{"formula": "β-Ga2O3", "sg": "C2/m", "case": "Al on Ga's site next to Hf on Ga's site, charge +1, on the Ga site with 6 O at 1.94 to 2.07 Å", "xc": "DFT (r2SCAN)", "remark": "such values missed their lab check, which had only other elements", "Ga 2p binding energy shift relative to defect-free bulk in the initial-state approximation (single atom 2.8 Å from the defect centre) [eV]": 0.44, "Ga 2p binding energy shift relative to defect-free bulk in the initial-state approximation (single atom 3.0 Å from the defect centre) [eV]": 0.48, "Ga 2p binding energy shift relative to defect-free bulk in the initial-state approximation (single atom 4.1 Å from the defect centre) [eV]": 0.28, "Ga 2p binding energy shift relative to defect-free bulk in the initial-state approximation (single atom 4.3 Å from the defect centre) [eV]": 0.45, "Ga 2p binding energy shift relative to defect-free bulk in the initial-state approximation (single atom 4.5 Å from the defect centre) [eV]": 0.25, "Ga 2p binding energy shift relative to defect-free bulk in the initial-state approximation (single atom 4.7 Å from the defect centre) [eV]": 0.47}
{"formula": "GaAs (gallium arsenide)", "case": "Be_Ga-O_As associate, charge state 0", "xc": "DFT (r2SCAN)", "remark": "such values missed their lab check, which had only other elements; one k-point can split like atoms by about 0.3 eV", "initial-state Ga 2p core-level binding-energy shift relative to the perfect crystal, averaged over 3 atoms 2.9 Å from the defect center [eV]": 0.58, "initial-state Ga 2p core-level binding-energy shift relative to the perfect crystal, averaged over 2 atoms 5.0 Å from the defect center [eV]": -0.08, "initial-state Ga 2p core-level binding-energy shift relative to the perfect crystal, averaged over 3 atoms 5.1 Å from the defect center [eV]": -0.06}
{"formula": "zinc-blende GaP", "sg": "F-43m", "case": "Si on P's site, charge -1", "xc": "DFT (r2SCAN)", "remark": "such values missed their lab check, which had only other elements; one k-point can split like atoms by about 0.3 eV", "initial-state Ga 2p core-level binding-energy shift relative to the perfect crystal, averaged over 4 atoms 2.3 Å from the defect center [eV]": -0.81, "initial-state P 2p core-level binding-energy shift relative to the perfect crystal, averaged over 11 atoms 3.9 Å from the defect center [eV]": -0.33}